formula; space group; system; theory; result
Zr4GaSi; I422; (100) surface, ending in half a plane of GaSi over 2 Zr; DFT-r2SCAN; work function 3.91 eV
CuGa3As2Te2; P-4m2, #115; N(Te) center; r2SCAN+rVV10 with HSE06 band edges; "(0/1-) level relative to the valence band maximum 0.04 eV; (0/1-) level's depth below the conduction band minimum 0.90 eV"
Mn3Se4; P-1, #2; (011) slab, terminated by Se over Mn; DFT-r2SCAN; γ_surf 0.40 J/m^2
Hf5CN4; R-3m, #166; -; DFT-r2SCAN; formation energy from the elements -1.75 eV/atom